Simulation summary

Task: estimate the r2SCAN result for cubic Na3LiCa4Tl4Sn4 (space group P-43m) (remark: doubtful: the k-mesh, or the interpolation on it, may be too coarse).
Answer: energy of mixing from NaCaTlSn and LiCaTlSn in the F-43m structure -3.232 meV/atom